Relaxed structures from a DFT study of Au on Si's site next to N on Si's site in Si (Fd-3m)

They can include metastable forms and reference structures, such as a clean host or a free molecule. Learned potentials proposed many of the starting structures, and made any amorphous part.

A periodic cell (AuNSi254, charge -1, net moment 1 μB), relaxed in HSE06:
256
Lattice="-10.8781 10.8781 10.8781 10.8781 -10.8781 10.8781 10.8781 10.8781 -10.8781" pbc="T T T"
Si 9.525 6.799 -6.794
Si 6.806 9.52 -6.794
Si 6.794 14.955 -6.791
Si 10.891 5.451 -5.425
Si 8.168 8.159 -5.43
Si 10.877 10.877 -5.443
Si 8.156 13.594 -5.442
Si 9.524 4.089 -4.074
Si 6.801 6.797 -4.077
Si 12.25 6.811 -4.057
Si 9.532 9.52 -4.064
Si 6.795 12.236 -4.08
Si 4.077 14.942 -4.071
Si 14.959 4.129 -4.028
Si 5.446 2.725 -2.723
Si 10.889 2.739 -2.709
Si 16.323 2.724 -2.716
Si 8.168 5.448 -2.711
Si 5.437 8.156 -2.721
Si 10.9 8.169 -2.692
Si 8.152 10.877 -2.722
Si 5.433 13.586 -2.712
Si 13.616 5.521 -2.632
Si 9.522 1.37 -1.362
Si 14.959 1.363 -1.36
Si 6.801 4.088 -1.359
Si 4.076 6.783 -1.376
Si 6.797 9.515 -1.357
Si 4.078 12.23 -1.353
Si 9.503 12.249 -1.37
Si 12.25 4.104 -1.343
Si 9.531 6.808 -1.35
Si 10.877 0.002 -0.001
Si 2.721 2.713 -0.012
Si 8.182 2.748 0.001
Si 13.603 2.723 0.006
Si 5.44 5.442 0
Si 10.949 5.516 0.017
Si 2.719 8.151 -0.007
Si 8.161 8.162 0.005
Si -0.003 10.873 0.006
Si 5.437 10.872 0.007
Si 2.718 13.599 -0.001
Si 2.714 19.032 -0.01
Si 14.962 -1.356 1.366
Si 1.364 1.355 1.355
Si 6.81 1.372 1.353
Si 12.232 1.36 1.361
Si 17.676 1.363 1.358
Si -1.358 4.078 1.366
Si 4.079 4.075 1.353
Si 9.557 4.119 1.36
Si 14.949 4.088 1.367
Si 1.356 6.8 1.358
Si 6.799 6.8 1.363
Si 12.343 6.909 1.381
Si -1.368 9.527 1.367
Si 4.076 9.514 1.366
Si 9.525 9.524 1.357
Si 1.359 12.244 1.361
Si 6.797 12.24 1.36
Si 4.08 14.962 1.357
Si 1.348 17.666 1.353
Si 10.873 -2.719 2.721
Si 16.321 -2.718 2.726
Si 2.724 -0.004 2.716
Si 8.143 -0.012 2.718
Si 13.587 -0.001 2.728
Si 19.038 0.001 2.714
Si 0.005 2.715 2.717
Si 5.44 2.718 2.717
Si 10.842 2.689 2.723
Si 16.313 2.723 2.72
Si -2.717 5.437 2.734
Si 2.719 5.438 2.714
Si 8.16 5.438 2.723
Si 13.534 5.386 2.73
Si -0.003 8.163 2.72
Si 5.438 8.155 2.726
Si 10.878 8.156 2.72
Si -2.666 10.942 2.73
Si 2.72 10.889 2.728
Si 8.162 10.879 2.716
Si 0.03 13.634 2.723
Si 5.439 13.603 2.721
Si -2.718 16.316 2.723
Si 2.732 16.333 2.718
Si 0.002 19.036 2.717
Si 14.89 6.69 4.048
Si -3.969 9.586 4.048
Si 4.087 -4.072 4.083
Si 9.52 -4.083 4.083
Si 14.956 -4.08 4.079
Si 1.363 -1.362 4.079
Si 6.792 -1.367 4.083
Si 12.218 -1.358 4.096
Si 9.489 1.338 4.086
Si -1.36 1.358 4.077
Si 4.082 1.356 4.079
Si 14.95 1.362 4.08
Si 12.185 4.038 4.075
Si 1.362 4.08 4.077
Si 6.798 4.073 4.084
Si -1.357 6.804 4.087
Si 4.078 6.791 4.084
Si 9.518 6.796 4.081
Si 1.358 9.526 4.08
Si 6.8 9.52 4.079
Si -1.318 12.291 4.075
Si 4.078 12.258 4.096
Si -4.077 14.958 4.081
Si 1.382 14.987 4.086
Si 5.443 -5.436 5.448
Si 2.725 -2.715 5.447
Si 8.155 -2.723 5.448
Si 13.593 -2.721 5.438
Si 5.434 -0.005 5.447
Si 16.314 0.001 5.436
Si 2.721 2.721 5.435
Si 13.583 2.717 5.441
Si 0.004 5.442 5.436
Si 5.439 5.43 5.448
Si 10.869 5.431 5.443
Si 16.289 5.424 5.433
Si 13.612 8.112 5.398
Si -2.704 8.187 5.433
Si 2.719 8.162 5.436
Si 8.163 8.159 5.437
Si -5.392 10.864 5.398
Si 0.003 10.893 5.441
Si 5.441 10.883 5.438
Si -2.711 13.607 5.443
Si -5.439 16.313 5.437
Si 10.842 -0.008 5.47
Si 8.147 2.707 5.453
Si 2.728 13.634 5.47
Si 9.52 -6.8 6.801
Si 6.799 -4.079 6.809
Si 12.235 -4.083 6.795
Si 4.074 -1.355 6.815
Si 14.955 -1.361 6.797
Si 6.787 1.348 6.821
Si 1.351 1.369 6.788
Si 12.224 1.355 6.805
Si -1.365 4.085 6.791
Si 4.078 4.066 6.814
Si 9.509 4.074 6.804
Si -4.087 6.807 6.763
Si 1.362 6.803 6.798
Si 6.801 6.797 6.801
Si 12.229 6.806 6.79
Si -1.344 9.521 6.807
Si 4.08 9.521 6.797
Si 9.564 9.52 6.752
Si -4.086 12.246 6.79
Si 6.803 12.241 6.795
Si 1.364 12.252 6.805
Si 9.469 -1.361 6.85
Si 13.599 -5.467 8.129
Si 13.588 5.437 8.149
Si -2.732 5.452 8.138
Si -5.439 8.158 8.137
Si -2.717 10.888 8.149
Si 8.187 10.877 8.129
Si 8.159 -5.439 8.168
Si 5.44 -2.72 8.171
Si 10.874 -2.725 8.162
Si 2.702 0.018 8.154
Si 8.076 -0.018 8.246
Si 13.594 -0.003 8.159
Si -0.009 2.729 8.151
Si 5.429 2.698 8.186
Si 10.859 2.709 8.169
Si 2.721 5.446 8.156
Si 8.15 5.429 8.167
Si 0.012 8.165 8.166
Si 5.442 8.161 8.157
Si 10.873 8.152 8.156
Si 2.722 10.882 8.159
Si 6.786 -6.788 9.527
Si 12.235 -6.803 9.509
Si 9.508 -4.067 9.527
Si 12.235 -1.361 9.518
Si 1.382 -1.338 9.549
Si 4.058 1.338 9.549
Si 9.494 1.348 9.535
Si -4.083 4.087 9.508
Si 1.349 4.095 9.508
Si 6.79 4.067 9.529
Si 12.228 4.076 9.516
Si -6.802 6.801 9.504
Si -1.367 6.803 9.508
Si 4.083 6.801 9.521
Si 9.51 6.797 9.519
Si -4.081 9.521 9.504
Si 1.368 9.52 9.525
Si 6.815 9.522 9.502
Si -6.798 12.231 9.499
Si 4.098 -3.956 9.644
Si 6.676 -1.378 9.644
Si 8.158 -8.152 10.875
Si 5.449 -5.416 10.911
Si 10.872 -5.438 10.875
Si 8.136 -2.729 10.911
Si -0.015 0.02 10.863
Si 8.082 2.649 10.895
Si -2.728 2.728 10.873
Si 2.7 2.734 10.863
Si -5.442 5.444 10.869
Si -0.009 5.448 10.873
Si 5.436 5.437 10.883
Si 10.85 5.415 10.879
Si -2.724 8.162 10.869
Si 2.726 8.161 10.885
Si 8.156 8.158 10.878
Si -5.434 10.884 10.868
Si 5.447 10.879 10.871
Si 2.883 -2.399 11.054
Si 5.119 -0.163 11.054
N 3.762 -1.042 11.925
Si 1.381 1.339 12.217
Si 9.478 4.041 12.238
Si -1.349 4.069 12.235
Si 4.074 4.073 12.235
Si -4.075 6.795 12.233
Si 1.358 6.801 12.238
Si 6.798 6.799 12.241
Si -6.795 9.515 12.23
Si -1.364 9.518 12.235
Si 9.522 9.519 12.231
Si 6.807 -4.086 12.271
Si 6.689 1.255 12.259
Si 2.883 -0.163 13.277
Si 0.02 2.7 13.589
Si 5.442 2.72 13.598
Si -2.713 5.433 13.597
Si 2.719 5.436 13.594
Si -5.436 8.156 13.594
Au 5.483 -2.763 13.762
Si 1.477 -1.387 14.834
Si 4.106 1.243 14.834
Si -1.343 1.351 14.95
Si 1.369 4.062 14.95
Si -4.075 4.078 14.961
Si 0.082 -0.021 16.233
Si 2.74 2.638 16.233
Si -2.707 2.713 16.314
Si 0.007 5.427 16.314
Si 4.098 -1.379 17.618
Si 1.376 1.344 17.646
Si 4.078 4.033 17.63
Si 2.741 -0.021 18.998
Si 0.012 2.708 19.017
Si 1.367 -1.36 20.377
Si -1.355 1.363 20.387
Si 0.007 -0.001 21.744

A periodic cell (AuNSi254, charge +1, net moment 1 μB), relaxed in DD-r2SCAN (8.5% exact exchange):
256
Lattice="-10.8755 10.8755 10.8755 10.8755 -10.8755 10.8755 10.8755 10.8755 -10.8755" pbc="T T T"
Si 9.519 6.794 -6.786
Si 6.809 9.511 -6.783
Si 12.228 9.517 -6.799
Si 9.501 12.242 -6.804
Si 10.882 5.445 -5.42
Si 8.179 8.155 -5.411
Si 13.59 8.156 -5.44
Si 5.439 10.873 -5.438
Si 10.858 10.873 -5.448
Si 9.519 4.082 -4.071
Si 6.802 6.784 -4.082
Si 12.244 6.811 -4.053
Si 4.081 9.509 -4.082
Si 6.796 12.238 -4.083
Si 14.952 4.127 -4.026
Si 9.553 9.514 -4.035
Si 10.883 2.73 -2.71
Si 16.313 2.724 -2.715
Si 8.164 5.442 -2.713
Si 5.438 8.147 -2.724
Si 2.724 10.87 -2.72
Si 8.156 10.876 -2.719
Si 5.438 13.602 -2.727
Si 2.724 16.312 -2.711
Si 13.604 5.517 -2.639
Si 10.942 8.168 -2.644
Si 4.073 1.361 -1.36
Si 9.52 1.363 -1.359
Si 14.955 1.362 -1.356
Si 6.799 4.08 -1.361
Si 4.076 6.779 -1.376
Si 1.365 9.513 -1.359
Si 6.796 9.514 -1.362
Si 4.08 12.239 -1.365
Si 9.511 12.233 -1.358
Si 1.37 14.955 -1.354
Si 12.242 4.096 -1.346
Si 9.526 6.804 -1.349
Si 5.44 0.003 0
Si 21.745 0.003 0.001
Si 2.707 2.724 -0.001
Si 8.164 2.727 -0.001
Si 13.597 2.723 0.003
Si 5.435 5.436 -0.003
Si 10.893 5.46 0.009
Si 2.722 8.148 -0.006
Si 8.155 8.159 0.002
Si 0.011 10.877 0.003
Si 5.437 10.879 -0.003
Si 10.867 10.872 0.001
Si 2.723 13.592 0.004
Si 0.011 16.321 -0.002
Si 4.08 -1.356 1.361
Si 20.387 -1.359 1.361
Si 1.337 1.377 1.36
Si 6.802 1.363 1.357
Si 12.237 1.357 1.356
Si 17.668 1.362 1.358
Si 4.074 4.078 1.356
Si 9.526 4.091 1.361
Si 14.944 4.086 1.368
Si 1.358 6.798 1.358
Si 6.792 6.799 1.355
Si 12.245 6.816 1.397
Si -1.349 9.524 1.367
Si 4.077 9.52 1.357
Si 9.515 9.509 1.369
Si 1.366 12.236 1.368
Si 6.797 12.237 1.364
Si -1.338 14.967 1.368
Si 4.081 14.954 1.364
Si 1.365 17.678 1.363
Si 16.317 -2.722 2.727
Si 2.705 0.006 2.714
Si 8.157 -0.005 2.713
Si 13.596 -0.001 2.717
Si 19.025 -0.001 2.717
Si -0.034 2.747 2.714
Si 5.433 2.716 2.714
Si 10.875 2.714 2.713
Si 16.31 2.723 2.716
Si 2.715 5.436 2.718
Si 8.148 5.436 2.714
Si 13.572 5.422 2.741
Si 10.848 8.136 2.743
Si 0.002 8.156 2.723
Si 5.436 8.161 2.715
Si 2.723 10.881 2.732
Si 8.155 10.874 2.721
Si 0.004 13.593 2.728
Si 5.438 13.6 2.73
Si -2.72 16.306 2.722
Si 2.719 16.312 2.722
Si -0.005 19.029 2.719
Si -2.7 10.859 2.754
Si 4.079 -4.077 4.079
Si 6.796 -1.363 4.072
Si 12.238 -1.367 4.074
Si 4.069 1.36 4.071
Si 9.518 1.355 4.067
Si 14.957 1.357 4.075
Si 1.344 4.084 4.074
Si 6.791 4.079 4.068
Si 12.222 4.061 4.091
Si -1.385 6.81 4.069
Si 4.074 6.803 4.072
Si 9.492 6.783 4.093
Si 14.916 6.816 4.068
Si 1.361 9.517 4.084
Si 6.793 9.518 4.08
Si 12.24 9.478 4.072
Si -1.342 12.236 4.105
Si 4.077 12.252 4.1
Si 1.363 14.96 4.093
Si 8.152 -2.716 5.441
Si 13.594 -2.728 5.436
Si 5.434 0.001 5.427
Si 10.882 0.005 5.431
Si -2.728 2.73 5.429
Si 2.709 2.717 5.433
Si 8.166 2.728 5.417
Si 13.599 2.714 5.438
Si -0.018 5.445 5.431
Si 5.439 5.446 5.426
Si 10.869 5.433 5.444
Si -2.795 8.168 5.371
Si 2.718 8.153 5.442
Si 8.147 8.157 5.444
Si -5.44 10.872 5.445
Si 5.436 10.878 5.443
Si -2.716 13.59 5.447
Si 5.434 -5.422 5.455
Si 13.569 8.136 5.464
Si 0.01 10.873 5.454
Si 2.723 13.623 5.471
Si 9.515 -6.794 6.798
Si 6.795 -4.056 6.819
Si 12.232 -4.089 6.793
Si 4.07 -1.351 6.786
Si 9.525 -1.362 6.787
Si 1.332 1.361 6.78
Si 6.802 1.375 6.761
Si 12.245 1.355 6.795
Si -1.368 4.082 6.793
Si 4.069 4.092 6.776
Si 9.514 4.075 6.799
Si 14.952 4.091 6.786
Si -4.089 6.804 6.787
Si 1.348 6.794 6.794
Si 6.79 6.798 6.8
Si 12.219 6.783 6.82
Si -1.404 9.514 6.76
Si 4.076 9.516 6.801
Si 9.522 9.513 6.79
Si -4.08 12.233 6.802
Si 1.365 12.242 6.812
Si 6.799 12.238 6.797
Si 13.594 -5.466 8.131
Si 2.683 -0.016 8.137
Si 8.179 0.053 8.134
Si 5.457 2.739 8.121
Si 10.896 2.728 8.147
Si -2.726 5.442 8.148
Si -0.027 8.155 8.134
Si 8.149 -5.43 8.163
Si 5.408 -2.678 8.193
Si 10.872 -2.716 8.161
Si -0.01 2.715 8.153
Si 2.715 5.431 8.157
Si 8.158 5.44 8.155
Si -5.44 8.159 8.157
Si 5.433 8.155 8.16
Si 10.868 8.157 8.166
Si -8.159 10.874 8.157
Si -2.719 10.876 8.157
Si 2.72 10.875 8.163
Si 8.16 10.876 8.152
Si -5.44 13.592 8.155
Si 4.055 1.376 9.39
Si 9.516 -9.513 9.514
Si 6.793 -6.793 9.52
Si 12.222 -6.792 9.51
Si 9.494 -4.057 9.518
Si 6.85 -1.32 9.464
Si 9.552 1.375 9.511
Si -4.078 4.08 9.514
Si 1.37 4.05 9.511
Si 6.8 4.084 9.512
Si -6.794 6.799 9.52
Si -1.356 6.785 9.511
Si 4.073 6.794 9.517
Si 9.512 6.798 9.522
Si -9.519 9.518 9.52
Si -4.076 9.514 9.516
Si 1.344 9.511 9.503
Si 6.799 9.515 9.514
Si 1.455 -1.352 9.643
Si 4.08 -3.967 9.655
Si 8.152 -8.151 10.875
Si 5.434 -5.435 10.879
Si 10.858 -5.423 10.879
Si 8.12 -2.678 10.904
Au 5.437 0.068 10.875
Si -2.718 2.717 10.877
Si 2.745 2.666 10.878
Si 8.191 2.739 10.855
Si -5.435 5.436 10.877
Si 0.01 5.417 10.876
Si 5.439 5.434 10.874
Si -2.714 8.147 10.875
Si -8.154 8.161 10.876
Si 2.71 8.153 10.871
Si 8.152 8.155 10.88
Si 0 10.873 10.873
Si 5.438 10.874 10.875
Si 2.863 -2.562 11.206
Si 9.463 -6.749 12.236
Si 6.658 -3.967 12.233
Si 1.461 1.22 12.228
Si -1.317 4.028 12.239
Si 4.092 4.052 12.221
Si -4.062 6.78 12.237
Si 1.363 6.783 12.233
Si 6.795 6.794 12.24
Si -1.356 9.509 12.232
Si 4.079 9.511 12.234
Si 6.923 1.375 12.257
N 3.785 -1.644 12.528
Si 5.106 -2.562 13.45
Si 2.859 -0.333 13.454
Si 8.076 -5.358 13.584
Si 0.072 2.638 13.583
Si 5.435 2.665 13.567
Si -2.694 5.41 13.595
Si 2.726 5.415 13.586
Si -5.433 8.148 13.59
Si 0.001 8.148 13.594
Si 6.783 -6.779 14.946
Si 6.67 -1.352 14.858
Si 4.084 1.22 14.851
Si -1.348 1.35 14.95
Si 1.37 4.049 14.942
Si 6.801 4.05 14.942
Si 4.079 6.783 14.949
Si -4.073 4.084 14.967
Si -1.356 6.787 14.956
Si 2.73 2.638 16.24
Si 5.428 -5.415 16.295
Si 0.014 -0.008 16.299
Si -2.711 2.717 16.311
Si 0.006 5.421 16.306
Si 5.437 5.417 16.303
Si 4.074 4.028 17.629
Si 4.068 -1.366 17.673
Si 1.363 1.35 17.66
Si 0.001 2.717 19.024

A periodic cell (AuNSi254, charge -1, net moment 1 μB), relaxed in DD-r2SCAN (8.5% exact exchange):
256
Lattice="-10.8755 10.8755 10.8755 10.8755 -10.8755 10.8755 10.8755 10.8755 -10.8755" pbc="T T T"
Si 9.522 6.798 -6.793
Si 6.803 9.517 -6.792
Si 9.515 12.233 -6.799
Si 6.791 14.952 -6.789
Si 10.887 5.449 -5.423
Si 8.165 8.157 -5.429
Si 10.873 10.875 -5.441
Si 8.152 13.591 -5.441
Si 9.52 4.088 -4.073
Si 6.799 6.796 -4.075
Si 12.246 6.809 -4.056
Si 9.528 9.518 -4.063
Si 6.792 12.233 -4.079
Si 4.075 14.939 -4.07
Si 14.955 4.127 -4.027
Si 5.443 2.724 -2.722
Si 10.885 2.738 -2.708
Si 16.318 2.723 -2.715
Si 8.165 5.446 -2.71
Si 5.435 8.154 -2.72
Si 10.896 8.166 -2.692
Si 8.149 10.875 -2.721
Si 5.431 13.583 -2.711
Si 13.611 5.519 -2.633
Si 9.518 1.369 -1.361
Si 14.954 1.362 -1.359
Si 6.799 4.086 -1.359
Si 17.66 4.088 -1.351
Si 4.074 6.782 -1.375
Si 6.794 9.513 -1.357
Si 4.076 12.227 -1.352
Si 9.5 12.246 -1.369
Si 4.075 17.674 -1.373
Si 12.246 4.102 -1.342
Si 9.528 6.806 -1.349
Si 10.873 0.002 -0.001
Si 2.719 2.713 -0.012
Si 8.179 2.746 0.001
Si 13.598 2.722 0.006
Si 5.438 5.44 0
Si 10.944 5.514 0.017
Si 2.717 8.149 -0.006
Si 8.158 8.16 0.005
Si -0.004 10.87 0.006
Si 5.435 10.87 0.007
Si 2.716 13.595 -0.001
Si 2.712 19.027 -0.009
Si 14.957 -1.356 1.366
Si 1.363 1.355 1.355
Si 6.807 1.371 1.353
Si 12.228 1.36 1.361
Si 17.671 1.363 1.358
Si -1.359 4.077 1.366
Si 4.077 4.074 1.354
Si 9.553 4.117 1.36
Si 14.944 4.087 1.367
Si 1.355 6.798 1.358
Si 6.796 6.798 1.363
Si 12.338 6.905 1.381
Si -1.369 9.525 1.367
Si 4.074 9.512 1.366
Si 9.521 9.521 1.357
Si 1.358 12.24 1.361
Si 6.795 12.237 1.36
Si 4.078 14.958 1.357
Si 1.347 17.662 1.353
Si 10.87 -2.719 2.721
Si 16.316 -2.718 2.725
Si 2.722 -0.004 2.716
Si 8.14 -0.012 2.718
Si 13.583 -0.001 2.727
Si 19.033 0.001 2.714
Si 0.004 2.714 2.716
Si 5.437 2.717 2.717
Si 10.84 2.69 2.723
Si 16.308 2.722 2.719
Si -2.719 5.437 2.732
Si 2.717 5.436 2.714
Si 8.157 5.437 2.723
Si 13.532 5.387 2.731
Si -0.004 8.16 2.719
Si 5.436 8.153 2.725
Si 10.875 8.153 2.719
Si -2.669 10.936 2.731
Si 2.718 10.886 2.727
Si 8.158 10.876 2.716
Si 0.028 13.629 2.723
Si 5.436 13.599 2.721
Si -2.719 16.311 2.723
Si 2.729 16.329 2.718
Si 0.001 19.031 2.717
Si 14.887 6.693 4.048
Si -3.975 9.581 4.048
Si 4.085 -4.071 4.083
Si 9.517 -4.082 4.082
Si 14.951 -4.079 4.078
Si 1.362 -1.362 4.078
Si 6.789 -1.367 4.083
Si 12.214 -1.358 4.095
Si 9.487 1.339 4.085
Si 4.079 1.356 4.078
Si 14.946 1.361 4.079
Si 12.183 4.039 4.074
Si 1.36 4.079 4.076
Si 6.796 4.072 4.083
Si -1.358 6.802 4.086
Si 4.076 6.79 4.083
Si 9.515 6.795 4.08
Si 1.357 9.523 4.079
Si 6.797 9.517 4.078
Si -1.321 12.286 4.074
Si 4.076 12.254 4.095
Si -4.077 14.954 4.08
Si 1.379 14.982 4.085
Si 5.441 -5.434 5.447
Si 2.723 -2.714 5.446
Si 8.152 -2.723 5.447
Si 13.589 -2.72 5.437
Si 5.432 -0.005 5.446
Si 16.309 0 5.435
Si 2.719 2.72 5.434
Si 13.579 2.716 5.44
Si 0.002 5.441 5.435
Si 5.436 5.428 5.447
Si 10.865 5.429 5.442
Si 16.284 5.423 5.432
Si 13.607 8.112 5.398
Si -2.705 8.185 5.432
Si 2.717 8.16 5.435
Si 8.159 8.156 5.436
Si -5.394 10.862 5.398
Si 0.002 10.89 5.44
Si 5.438 10.879 5.437
Si -2.711 13.603 5.442
Si -5.438 16.309 5.436
Si 10.839 -0.008 5.468
Si 8.144 2.706 5.452
Si 2.726 13.63 5.468
Si 9.516 -6.798 6.8
Si 6.796 -4.079 6.807
Si 12.231 -4.082 6.794
Si 4.073 -1.355 6.813
Si 9.466 -1.361 6.848
Si 14.951 -1.36 6.796
Si 6.784 1.348 6.82
Si 1.35 1.368 6.788
Si 12.22 1.355 6.803
Si -1.366 4.084 6.789
Si 4.076 4.065 6.812
Si 9.505 4.073 6.803
Si -4.087 6.805 6.762
Si 1.36 6.801 6.796
Si 6.798 6.795 6.8
Si 12.226 6.803 6.789
Si -1.346 9.518 6.805
Si 4.078 9.518 6.796
Si 9.56 9.517 6.751
Si -4.085 12.243 6.789
Si 1.363 12.248 6.803
Si 6.8 12.237 6.794
Si 13.595 -5.466 8.128
Si -0.01 2.728 8.149
Si -2.732 5.45 8.137
Si 13.584 5.435 8.148
Si -5.438 8.156 8.136
Si -2.718 10.885 8.148
Si 8.183 10.874 8.128
Si 8.156 -5.438 8.166
Si 5.437 -2.72 8.17
Si 10.87 -2.724 8.16
Si 2.701 0.017 8.153
Si 8.074 -0.018 8.243
Si 13.589 -0.003 8.158
Si 5.427 2.697 8.184
Si 10.855 2.708 8.167
Si 2.719 5.444 8.155
Si 8.147 5.428 8.165
Si 10.869 8.15 8.154
Si 0.01 8.162 8.164
Si 5.439 8.158 8.156
Si 2.721 10.88 8.158
Si 12.231 -6.801 9.507
Si 9.505 -4.066 9.524
Si 12.231 -1.361 9.517
Si 1.381 -1.339 9.547
Si 4.057 1.337 9.547
Si 9.491 1.347 9.533
Si -4.083 4.085 9.506
Si 1.347 4.093 9.507
Si 6.788 4.066 9.526
Si 12.224 4.075 9.514
Si -1.367 6.801 9.506
Si 4.08 6.799 9.519
Si 9.507 6.795 9.517
Si -4.081 9.519 9.502
Si 1.366 9.518 9.523
Si 6.812 9.52 9.501
Si -6.798 12.228 9.497
Si 4.096 -3.957 9.64
Si 6.675 -1.378 9.64
Si 8.155 -8.15 10.873
Si 5.447 -5.415 10.908
Si 10.868 -5.437 10.873
Si 8.133 -2.729 10.908
Si -0.015 0.019 10.861
Si 8.08 2.649 10.892
Si -2.728 2.727 10.871
Si 2.699 2.733 10.861
Si -5.442 5.442 10.867
Si -0.009 5.446 10.871
Si 5.434 5.435 10.88
Si 10.847 5.414 10.877
Si -2.724 8.16 10.867
Si 2.724 8.159 10.883
Si 8.153 8.156 10.876
Si -5.434 10.881 10.866
Si 5.444 10.876 10.869
Si 2.881 -2.401 11.052
Si 5.119 -0.163 11.052
N 3.76 -1.042 11.923
Si 1.379 1.339 12.215
Si 9.476 4.041 12.236
Si -1.35 4.068 12.232
Si 4.072 4.072 12.232
Si -4.075 6.793 12.23
Si 1.356 6.799 12.235
Si 6.796 6.797 12.238
Si -6.795 9.513 12.228
Si -1.365 9.515 12.232
Si 9.519 9.516 12.229
Si 6.802 -4.084 12.267
Si 6.688 1.256 12.256
Si 2.881 -0.163 13.276
Si 0.018 2.7 13.586
Si 5.44 2.718 13.595
Si -2.714 5.432 13.594
Si 2.717 5.435 13.591
Si -5.436 8.154 13.592
Au 5.488 -2.77 13.762
Si 1.474 -1.386 14.832
Si 4.104 1.244 14.832
Si -1.344 1.351 14.947
Si 1.367 4.062 14.947
Si -4.075 4.077 14.958
Si 0.079 -0.02 16.23
Si 2.738 2.639 16.23
Si -2.708 2.713 16.31
Si 0.005 5.426 16.31
Si 4.096 -1.378 17.616
Si 1.374 1.343 17.643
Si 4.076 4.033 17.627
Si 2.738 -0.02 18.996
Si 0.011 2.707 19.013
Si 1.365 -1.36 20.373
Si -1.356 1.362 20.383
Si 0.005 -0.001 21.739
